{"formula": "PdZrAs", "sg": "P6₃/mmc", "case": "neutral V_Zr (site 1 of 2), 36-site supercell", "xc": "GGA-PBEsol", "computed occupied-unoccupied gap [eV]": 0.000}
{"formula": "HgCd₄Mg₂Se₇", "sg": "R3m", "case": "As_Se (site 3 of 7), 1 in every 28 substituted", "xc": "GGA-PBEsol", "remark": "doubtful: the moment doesn't fit the electron count, so bands are partly filled on this k-mesh", "computed occupied-unoccupied gap [eV]": 0.000}
{"formula": "In₈PAs₆Sb", "sg": "Fmm2", "case": "neutral V_In (next to 4 As), 32-site supercell", "xc": "GGA-PBEsol", "computed occupied-unoccupied gap [eV]": 0.000}
{"formula": "Al₄Ga₂AsSb₅", "sg": "Pmm2", "case": "neutral V_Al (site 2 of 3), 24-site supercell", "xc": "PBEsol+D3(BJ)", "computed occupied-unoccupied gap [eV]": 0.000}
{"formula": "Ga₃InTeSe₃", "sg": "P3m1", "case": "I_Se (site 2 of 3), 1 in every 12 substituted", "xc": "HSE06+D3(BJ)", "computed occupied-unoccupied gap [eV]": 0.000}
{"formula": "SnGe₅", "sg": "P6₃mc", "xc": "HSE12", "computed occupied-unoccupied gap [eV]": 0.049}
{"formula": "ZnHg₂STe₂", "sg": "Cm", "case": "neutral V_Hg (site 1 of 4), 36-site supercell", "xc": "OFR2", "computed occupied-unoccupied gap [eV]": 0.000}
{"formula": "kesterite SnZnCuAgSe₄", "xc": "HSE06", "computed occupied-unoccupied gap [eV]": 0.865}